DFT results

PBE predicts that crystalline AuIn2 (C1) at In-richness level 0.2 has a mean electron work function of 4.10 eV, a spread of work function values of 142 meV and an averaged surface stress of 0.604 N/m.

PBE predicts that crystalline TiN (B1) at N-richness level 0.98 has a mean electron work function of 4.13 eV and an averaged surface stress of 0.377 N/m.

PBE predicts that crystalline VOs (B2) at Os-richness level 1 has a mean electron work function of 4.40 eV.